First-principles data

the WN(10$\bar{1}$0)/SnO$_{2}$(110) interface was studied in r2SCAN+rVV10 with HSE06 band edges (remark: this method failed a lab check: a barrier's change between two metals on one substrate), where its electron barrier height equals -0.252 eV and its hole barrier height equals 3.10 eV.
β-ZnC$_{2}$O$_{4}$ was studied in r2SCAN+rVV10, where its net magnetic moment μ equals 0.00 μB per atom.
Within r2SCAN+rVV10, a Nb$_{3}$Te(100)/Sb$_{2}$S$_{3}$(100) junction (remark: this method failed a lab check: work of separation) is found to have an interfacial work of separation of 2.87 J/m^2.
Within r2SCAN+rVV10 with HSE06 band edges, the Au(111)/NdRhO$_{3}$(100) interface (remark: this method failed a lab check: a barrier's change between two metals on one substrate; 4f levels left out) is found to have an electron barrier height of 1.22 eV and a hole barrier height of 1.04 eV.